Computed values

crystal & method & remark & thermochemical threshold energy at 0 K [eV] \\
\hline
gas-phase ion-pair formation e⁻ + TiCpCl2 → TiCpCl⁺ + Cl⁻ + e⁻ & B2GP-PLYP-D3(BJ)//ωB97X-D3(BJ) & not checked against measurements & 7.71 \\